Simulation summary

crystal & system & theory & remark & result \\
\hline
missing O atom near the interface of a SiO2 film on Si(001) & z = 0.3 Å into Si, with z = 0 at interface 1 & DFT (r2SCAN) & one site in one model; one charge is only metastable; includes a wider rearrangement of the stack; its rebonding leaves an atom further out short of a bond; the same calculation in HSE06 missed its lab check & E(+2/+1) − EV, with EV of Si -0.21 eV; E(+2/0) − EV, with EV of Si -1.58 eV \\
V_Si near the interface of HfO2-capped SiO2 on Si(110) & 0.8 Å into the Si from interface 1, the upper (110) face of Si against SiO2, at a site bonded to 1 O + 3 Si & TASK & one site in one model; one charge is only metastable; includes a wider rearrangement of the stack; the carrier is trapped on other atoms nearby; the same calculation in HSE06 missed its lab check & E(0/-1) − EV, with EV of Si 1.19 eV; E(-1/-2) − EV, with EV of Si 1.75 eV \\
P_Si near the HfO2/Si(001) interface & in the silicon, 3.1 Å away from interface 1 with HfO2, top (001) face & hybrid DFT (HSE06) & one site in one model; one charge is only metastable; this method missed its lab check & E(+1/0) − EV, with EV of Si 1.14 eV; E(0/-1) − EV, with EV of Si 1.51 eV \\